Calculations on Li on Al's site next to a vacancy of N in wurtzite AlN [P63mc] (charge -2, spin 1/2, about Cs symmetry, nucleus: Al with 3 N at 1.90 to 1.92 Å, with the most spin) with r²SCAN on HSE06 geometries (remark: the isotropic part lacks core polarization) yield an isotropic ²⁷Al hyperfine coupling a of 485 MHz and an axial ²⁷Al hyperfine coupling b (A∥ = a + 2b) of 25.4 MHz.